Q: What does PBEsol ΔSCF on r2SCAN+rVV10 geometries give for a C atom (in a molecule with no bond to the surface; bonded to 3 C and Ru; one of 3 alike) of intact adsorbed (2,4-dimethylpentadienyl)(ethylcyclopentadienyl)ruthenium on amorphous SiO<sub>2</sub> surface at a coverage of 4.1 OH per nm² (at a coverage of 0.69/nm²) (remark: its lab check passed, but had no case like this; one small patch, and a learned potential made the glass; the surface is metastable, as it has a lower form)?
A: The C 1s core-level binding energy (CLBE, from the surface's pre-adsorption vacuum level, aligned to one measured peak) is 290.49 eV.